Relaxed structures from a DFT study of the aqueous cleavage of the Si-N bond of Si(NH2)2(OH)-NHSiH3 (a cluster model of silicon nitride) by OH⁻; 6 further explicit waters

They can include metastable forms and fragments. Learned potentials proposed many of the starting structures.

The reactants' complex (22 H, 3 N, 8 O and 2 Si atoms, charge -1, singlet), relaxed in B3LYP-D4 in a continuum of water:
35
pbc="F F F"
N -0.209 0.298 -2.601
Si 0.445 0.636 -1.014
N 1.587 1.952 -0.88
O 1.164 -0.701 -0.49
N -0.927 1.193 -0.114
Si -1.135 2.356 1.14
O -0.276 -2.925 -0.738
O 3.81 -0.69 -0.266
O -2.326 -1.542 -2.174
O 2.495 1.754 1.834
O -3.412 -1.008 0.383
O 1.097 -0.771 2.136
O -1.329 -2.199 1.723
H 0.415 -0.197 -3.24
H -0.613 1.092 -3.101
H 1.258 2.881 -1.146
H 2.489 1.795 -1.331
H -1.021 -2.621 -1.301
H -1.752 0.603 -0.244
H -2.581 2.688 1.233
H -0.707 1.895 2.49
H -0.374 3.595 0.841
H 0.311 -2.111 -0.682
H 2.813 -0.696 -0.372
H 3.967 -0.01 0.406
H -1.621 -0.862 -2.355
H -2.749 -1.251 -1.338
H 2.06 0.915 2.089
H 2.193 1.895 0.9
H 1.151 -0.785 1.125
H -3.709 -0.179 0.786
H 1.73 -1.44 2.434
H -2.681 -1.34 0.963
H -0.984 -2.58 0.877
H -0.579 -1.641 2.026

The products' complex (22 H, 3 N, 8 O and 2 Si atoms, charge -1, singlet), relaxed in B3LYP-D4 in a continuum of water:
35
pbc="F F F"
N -1.487 -0.293 -2.596
Si -0.068 0.106 -1.663
N 0.692 1.523 -2.346
O 1.028 -1.125 -1.884
N -0.248 -2.088 1.46
Si -1.329 -2.067 2.813
O -0.459 0.344 -0.135
O -2.794 1.038 0.779
O 2.28 -1.021 2.136
O 2.854 2.02 -0.593
O -3.391 1.702 -1.914
O 1.157 1.46 1.558
O 3.343 -0.738 -0.431
H -1.349 -0.367 -3.605
H -1.997 -1.124 -2.291
H 1.068 1.42 -3.29
H 0.136 2.379 -2.321
H 1.874 -1.043 -1.377
H -0.198 -2.958 0.927
H -1.112 -0.798 3.55
H -1.014 -3.22 3.693
H -2.778 -2.142 2.467
H -0.348 -1.289 0.807
H -3.285 0.224 0.966
H -1.896 0.733 0.424
H 1.963 -0.09 2.103
H 1.448 -1.531 1.95
H 2.358 1.996 0.255
H 2.13 1.899 -1.268
H -3.322 1.584 -0.942
H -2.739 1.032 -2.249
H 0.647 2.051 2.13
H 0.494 1.05 0.903
H 3.308 0.245 -0.505
H 3.033 -0.913 0.49

An intermediate (22 H, 3 N, 8 O and 2 Si atoms, charge -1, singlet), relaxed in B3LYP-D4 in a continuum of water:
35
pbc="F F F"
N -1.172 -0.245 0.677
Si 0.373 -0.099 -0.176
N 0.919 1.45 -0.824
O -0.534 -0.457 -1.711
N 1.401 -1.538 -0.37
Si 2.984 -1.671 0.32
O -1.042 3.421 -0.541
O 0.805 2.827 2.305
O 1.222 0.32 1.36
O -2.518 2.058 1.378
O -0.246 -3.594 0.761
O -1.769 -2.914 -1.589
O -2.328 1.534 -2.34
H -1.111 -0.584 1.636
H -1.892 -0.784 0.198
H 1.756 1.844 -0.397
H 1.003 1.513 -1.837
H 0.033 -0.47 -2.495
H 1.307 -2.014 -1.267
H 2.954 -1.975 1.773
H 3.657 -2.817 -0.354
H 3.854 -0.48 0.121
H -0.314 2.739 -0.61
H -1.611 3.073 0.183
H 0.267 3.262 1.626
H 1.022 -0.265 2.103
H 0.946 1.908 1.951
H -2.206 2.262 2.272
H -2.01 1.228 1.113
H 0.259 -4.417 0.683
H 0.376 -2.887 0.449
H -1.338 -3.28 -0.79
H -1.348 -2.023 -1.683
H -1.708 0.795 -2.116
H -1.989 2.281 -1.807

An intermediate (22 H, 3 N, 8 O and 2 Si atoms, charge -1, singlet), relaxed in B3LYP-D4 in a continuum of water:
35
pbc="F F F"
N 0.149 1.714 0.345
Si 0.86 -0.211 0.48
N 1.403 0.224 2.092
O 1.522 -1.821 0.632
N 1.825 0.138 -0.955
Si 3.215 -0.807 -1.38
O -0.704 -0.754 0.275
O -0.808 0.011 3.781
O -1.176 -2.589 -1.626
O -0.05 -0.489 -3.12
O -2.774 0.736 -0.006
O -1.704 1.673 -2.225
O -2.324 1.909 2.311
H -0.326 1.876 -0.552
H -0.543 1.924 1.076
H 1.665 1.19 2.282
H 2.107 -0.394 2.493
H 1.044 -2.493 0.129
H 1.872 1.103 -1.283
H 3.903 -0.068 -2.477
H 2.866 -2.148 -1.909
H 4.209 -0.98 -0.288
H 0.887 2.418 0.424
H -1.178 -0.877 3.665
H -0.006 0.035 3.18
H -2.134 -2.72 -1.681
H -1.041 -1.958 -0.867
H -0.512 -1.279 -2.76
H 0.613 -0.285 -2.42
H -3.553 0.167 -0.078
H -2.181 1.292 -1.423
H -1.179 0.927 -2.583
H -1.517 -0.133 0.169
H -1.859 1.231 2.847
H -2.572 1.439 1.453

An intermediate (22 H, 3 N, 8 O and 2 Si atoms, charge -1, singlet), relaxed in B3LYP-D4 in a continuum of water:
35
pbc="F F F"
N -0.776 1.711 0.969
Si -0.261 -0.227 0.056
N -1.265 -0.886 1.348
O -0.037 -1.798 -0.707
N -1.08 0.403 -1.353
Si -1.136 -0.386 -2.879
O 1.295 0.164 0.335
O -3.735 -1.478 0.253
O -2.034 -3.654 -0.601
O 2.371 3.368 1.938
O 1.935 0.735 2.79
O 2.108 2.416 -0.687
O 2.97 -1.611 -0.54
H -1.778 1.91 1.04
H -0.389 1.781 1.912
H -1.025 -1.843 1.608
H -1.386 -0.342 2.199
H 0.896 -2.042 -0.809
H -1.475 1.34 -1.336
H -1.755 0.583 -3.832
H -1.974 -1.612 -2.926
H 0.196 -0.741 -3.441
H -0.357 2.474 0.434
H -3.839 -0.92 -0.532
H -2.862 -1.184 0.657
H -2.759 -3.047 -0.351
H -1.256 -3.044 -0.662
H 2.256 2.485 2.357
H 1.8 1.516 -0.327
H 1.695 0.467 1.839
H 2.744 0.244 2.998
H 2.952 2.24 -1.127
H 2.322 3.153 0.978
H 2.359 -0.874 -0.197
H 3.279 -1.301 -1.404

An intermediate (22 H, 3 N, 8 O and 2 Si atoms, charge -1, singlet), relaxed in B3LYP-D4 in a continuum of water:
35
pbc="F F F"
N 1.145 0.802 1.582
Si 0.151 0.796 0.128
N 0.782 2.661 -0.246
O -1.398 1.222 0.111
N -0.372 -1.142 0.568
Si -1.746 -1.249 1.706
O 0.914 0.339 -1.264
O 3.577 -0.335 0.821
O -1.665 -2.316 -2.127
O 2.289 -2.776 0.108
O -2.766 0.265 -1.878
O 0.961 -2.107 -2.086
O -2.223 3.341 1.363
H 1.359 1.708 1.997
H 0.896 0.17 2.341
H 0.407 2.966 -1.148
H 1.8 2.756 -0.303
H -1.9 2.523 0.856
H -0.679 -1.563 -0.32
H -1.594 -0.238 2.77
H -1.714 -2.598 2.328
H -3.008 -1.095 0.961
H 2.732 0.115 1.116
H 4.114 -0.411 1.623
H 0.45 3.337 0.448
H -2.017 -1.398 -2.113
H 0.441 -1.71 0.844
H 1.832 -2.548 -0.76
H 2.784 -1.965 0.351
H -0.665 -2.235 -2.213
H -2.568 0.835 -2.635
H 0.93 -0.632 -1.583
H 1.447 -2.158 -2.921
H -2.232 0.659 -1.105
H -2.466 3.98 0.678
